When MoTaCsSe2S2 (space group Pmm2) is calculated with HSE06, the theoretical E_g^dir is 1.82 eV and the theoretical E_g^SOC is 1.67 eV.
When niobium tin selenide (Nb6SnSe) (space group Pmma) is calculated with r²SCAN, the mean atomic volume is 19.1 Å³/atom.
We ran r²SCAN on Al8Os8Ru8Ti6CsAs2 (space group P4/mmm) and found that its enthalpy of formation is -0.65 eV per atom.
When Ga2ZrSe4 (space group P-6m2) is calculated with HSE06, the net magnetic moment μ is 0.00 μB/atom.
We ran r²SCAN+rVV10 on Ca3C24F2 (space group P6/mmm) and found that its bulk modulus B_0 is 146 GPa.
We ran r²SCAN on the (151) surface of C49-titanium disilicide and found that its work function Φ is 4.38 eV. When TiSi2 (Fddd) is measured, the work function is 3.95 eV.
When Mo7CrTlRb7Sb8O48 (space group Cm) is calculated with r²SCAN, the enthalpy of formation is -1.90 eV per atom.
We ran DD-r²SCANH with spin-orbit coupling on titanium cobalt tin telluride (Ti2Co2SnTe) (space group I-42d) and found that its theoretical band gap is 1.31 eV.